With TM, we obtain for the (11-20) surface of LaYBi2 (R-3m) (6.8 Å film) a WF of 3.62 eV.
With MACE-MPA-0 (machine-learned potential), we obtain for TiZrO (#156) a second-order elastic constant C44 of 77.27 GPa, an isotropic Poisson ratio (VRH) of 0.320, a longitudinal wave speed c_L in a polycrystal of 6.911 km/s, a S-wave velocity of the polycrystalline material of 3.554 km/s and an elastic Debye temperature θ_D of 488.5 K.
With PBEsol, we obtain for Nb4ZnAlC2 (#187) a density of electronic states g(E) within roughly 0.4 eV on either side of the Fermi level of 0.433 states/eV per atom.
With r²SCAN+SOC, we obtain for Pd_Cu in Cu3AsS4 (#215) (16.7% Pd-doped) a density of electronic states g(E) within roughly 0.4 eV on either side of the Fermi level of 0.401 states/eV per atom.